{"formula": "Ba2Pt2Al3", "sg": "C2/m", "xc": "PET-MAD-S 1.6 (machine-learned potential)", "elastic Debye temperature [K]": 238.1}
{"formula": "CaLa2Ni2", "sg": "Cmmm", "xc": "vdW-DF-cx", "remark": "doubtful: it includes the strain energy of another functional's geometry", "energy of formation [eV per atom]": -0.24}
{"formula": "LaCuIn₂", "sg": "Cmcm, #63", "case": "(001) slab, 10.9 Å thin film", "xc": "r2SCAN", "density of states within about 0.2 eV of the Fermi level [states/eV per atom]": 0.612}
{"formula": "CoGeTe", "sg": "Pbca", "case": "(001) surface, 16.5 Å film", "xc": "HSE06", "ionization potential [eV]": 5.26}
{"formula": "WAl₁₂", "sg": "Im3̄, #204", "case": "Ir dopant on a W site, 1-in-4 replacement", "xc": "r2SCAN", "lattice constant a [Å]": 7.521, "mean distance from the doped site to its 12 nearest neighbours [Å]": 2.718, "change in volume per atom [%]": -0.727}
{"formula": "Sc₃PtGa₅", "sg": "P6̄2m, #189", "case": "(101̄0) slab, 11.4 Å thin film", "xc": "r²SCAN+SOC", "theoretical band gap [eV]": 0.00}
{"formula": "Sr2MgNiIn6", "sg": "P-3m1", "case": "(10-10) surface, 17.9 Å film", "xc": "r2SCAN", "theoretical band gap [eV]": 0.00}
{"formula": "Ag₂Cu₃", "sg": "R3̄m, #166", "case": "(101̄1) slab, 9.4 Å thin film", "xc": "HSE06", "remark": "doubtful: it includes the strain energy of another functional's geometry", "surface energy [J/m²]": 0.97}
{"formula": "B2 NiMn", "sg": "Pm-3m", "case": "Cd substituting for Mn, 1 in 16", "xc": "MVS", "density of states within about 0.4 eV of the Fermi level [states/eV per atom]": 0.481, "spin polarisation near the Fermi level [%]": -35.19, "net spin moment of the cell [μB]": 70.38, "largest spin moment on one atom [μB]": 3.748}
{"formula": "Sr₅Pd₂In", "sg": "Fmmm, #69", "case": "Ca dopant on a Sr site (3-fold site), 1-in-20 replacement", "xc": "r²SCAN+SOC", "remark": "doubtful: it includes the strain energy of another functional's geometry", "substitution energy [eV]": -0.02}
{"formula": "Ba3Hf3AsP5", "sg": "Cm", "xc": "HISS", "volume [Å³ per atom]": 24.8}
{"formula": "CuSiO₃ (copper metasilicate)", "sg": "Pmma, #51", "xc": "LDA+U", "remark": "not the ground state", "largest spin moment on one atom [μB]": 0.710}
{"formula": "Pt₄Pd₅Zn₄", "case": "(110) film, ~14 Å thick, indexed on the ordered crystal's axes, outermost Pt replaced by Au", "xc": "optB88-vdW", "density of states within about 0.2 eV of the Fermi level [states/eV per atom]": 0.477}
{"formula": "RhPt₃Al₄", "sg": "R3, #146", "case": "neutral vacant Al site (next to 6 Al, 6 Pt and 1 Rh), 32-atom cell, μi = μi(pure element)", "xc": "HSE06", "remark": "doubtful: it includes the strain energy of another functional's geometry", "defect formation energy [eV]": 3.31}
{"formula": "Mn₂B (dimanganese boride)", "sg": "Fddd, #70", "case": "(010) slab, 7.1 Å thin film", "xc": "HSE06", "theoretical band gap [eV]": 0.00, "experimental value": "bulk Mn2B (phase not stated): band gap = 0 eV (a metal, no gap)"}
{"formula": "PdAuBi₆", "sg": "R3̄, #148", "case": "(112̄0) slab, 10.5 Å thin film", "xc": "r2SCAN", "theoretical band gap [eV]": 0.00}
{"formula": "Hf₆FeNi", "sg": "C2/m, #12", "case": "neutral vacant Fe site, 32-atom cell, μi = μi(pure element)", "xc": "MACE-MPA-0 (machine-learned potential)", "defect formation energy [eV]": 1.04}
{"formula": "ScTiPd6", "sg": "P4/mmm", "case": "Co substituting for Pd (next to 8 Pd and 4 Ti), 1 in 24", "xc": "PBEsol", "remark": "doubtful", "density of states within about 0.4 eV of the Fermi level [states/eV per atom]": 0.530, "net spin moment of the cell [μB]": 2.182}
{"formula": "AuAlS2", "sg": "C2/c", "case": "(001) surface, 8.8 Å film", "xc": "mTASK", "theoretical band gap [eV]": 3.20}
{"formula": "Y₉In₃N₂", "sg": "P3̄m1, #164", "case": "Sn dopant on an In site (site 2 of 2), 1-in-6 replacement", "xc": "r2SCAN", "lattice constant a [Å]": 6.836, "lattice constant c [Å]": 8.392, "mean distance from the doped site to its 12 nearest neighbours [Å]": 3.421, "change in volume per atom [%]": -0.179}
{"formula": "MgZnTe2", "sg": "Pm", "xc": "PBEsol", "volume [Å³ per atom]": 30.6}
{"formula": "Pt₆Cu₅As", "sg": "Immm, #71", "xc": "HSE06", "remark": "doubtful: it includes the strain energy of another functional's geometry", "energy of formation [eV per atom]": -0.27}
{"formula": "SnPtS2Se2", "case": "neutral Sn vacancy in a sheet, 36-atom cell", "xc": "HISS+SOC", "remark": "doubtful", "electron affinity [eV]": 4.87}
{"formula": "Ca₂Pt₃CuAs₄", "sg": "P4̄m2, #115", "xc": "OFR2", "density of states within about 0.4 eV of the Fermi level [states/eV per atom]": 0.350}